* Ag4 Sb2 Sr1 (R-3m, #166): GGA-PBE calculated band gap E<sub>g</sub> 0.00 eV
* VWO5 (Pmn21), spins ferromagnetic: GGA-PBE calculated band gap E<sub>g</sub> 0.00 eV
* ordered Na<sub>0.8</sub>Li<sub>0.2</sub>Br (I4/mmm, #139), ε_[001] = -1%, uniaxial: HSEsol calculated E<sub>g</sub>^dir 5.124 eV
* LiFeGeO4 (P6222): r²SCAN net spin moment 0.24 μB per atom
* Mo1 Nb1 Si6 Ti1 (P2, #3), (001) in-plane biaxial strain of +2.25%, no out-of-plane cell relaxation: MACE-MPA-0 (machine-learned potential) total energy per atom referenced to zero strain 23.62 meV atom⁻¹, mean biaxial stress (tension positive) 11.11 GPa
* Al2 Bi1 P1 (P3m1, #156): PET-OMat-S (machine-learned potential) (remark: without LO-TO splitting) top zone-centre optical mode 412 cm⁻¹
* Co5 Ge6 Hf1 Ni1 (Cmm2, #35), ε_[100] = +1.5%, uniaxial: GGA-PBEsol DOS near E<sub>F</sub> (about ±0.4 eV) 0.714 states/eV per atom, spin polarisation near the Fermi level 1.86 %, largest single-site spin moment (m<sub>max</sub>) 0.198 μ_B, total energy per atom referenced to zero strain 2.151 meV atom⁻¹, uniaxial tensile stress (negative in compression) 3.723 GPa
* InGa3Te4 (P3m1), +3% biaxial strain in the (0001) plane: PBE+D3(BJ) total energy per atom referenced to zero strain 11.48 meV atom⁻¹, mean biaxial stress (tension positive) 1.951 GPa
* ordered Sn<sub>0.5</sub>Ge<sub>0.5</sub>C<sub>3</sub> (P-42m, #111): GFN1-xTB (tight binding) (remark: without LO-TO splitting) top zone-centre optical mode 1014 cm⁻¹
* Mo1 S1 Se1 (P3m1, #156): WC (remark: doubtful: it includes the strain energy of another functional's geometry) ΔE relative to the P-6m2 ordered structure (35% unlike pairs) -2.317 meV atom⁻¹
* Bi3 Br3 Sb4 (C2/m, #12), at 1 GPa: GGA-PBEsol (remark: doubtful) DOS near E<sub>F</sub> (about ±0.2 eV) 0.459 states/eV per atom
* N2 Nb4 O1 (P-6m2, #187): GGA-PBEsol V/N 12.4 A^3/atom
* V2MoS6 (P42/mnm), at 15 GPa: WC DOS near E<sub>F</sub> (about ±0.4 eV) 0.624 states/eV per atom
* C4 Ca2 Fe1 Rh4 (Fmmm, #69): GGA-PBE largest single-site spin moment (m<sub>max</sub>) 0.670 μ_B
* Si2 V1 W1 (Pmc2<sub>1</sub>, #26): GGA-PBE V/N 13.9 A^3/atom
* ordered Hf<sub>0.25</sub>Zr<sub>0.5</sub>Ti<sub>0.25</sub>Se<sub>2</sub> (P-42m, #111): GGA-PBE minimum optical phonon frequency ω<sub>min</sub> at the Γ point (imaginary modes negative) -45.68 cm⁻¹
* Al1 Ga2 N1 P2 (Imm2, #44): SevenNet-0 (machine-learned potential) V/N 17.4 A^3/atom
* Mo1 Nb2 O8 Zr1 (Pmm2, #25), ε_[010] = +1.5%, uniaxial: MACE-MPA-0 (machine-learned potential) total energy per atom referenced to zero strain 1.192 meV atom⁻¹, uniaxial tensile stress (negative in compression) 2.289 GPa
* C1 Pb1 Si1 Sn1 (P3m1, #156), at 1 GPa: rev-vdW-DF2 volume change -1.608 %
* Br6 Cs5 Rb1 (P2/m, #10), same cell size and shape as Cs<sub>5</sub>RbI<sub>6</sub>: WC CBM effective mass 0.32 m_e
* Y2BiO2 (I4/mmm), -0.75% biaxial strain in the (001) plane: GGA-PBE V/N 20.3 A^3/atom
* Co5 Fe1 Mn1 Pt1 (Pmmm, #47), uniaxial strain ∥ [010]: +2%, transverse dimensions constant: GGA-PBEsol net spin moment 1.78 μB per atom
* zincblende ZrC (F-43m, #216): GGA-PBEsol calculated band gap E<sub>g</sub> 0.40 eV
* Ag1 Sb1 Se2 (R-3m, #166): GGA-PBE (remark: doubtful) DOS near E<sub>F</sub> (about ±0.2 eV) 0.121 states/eV per atom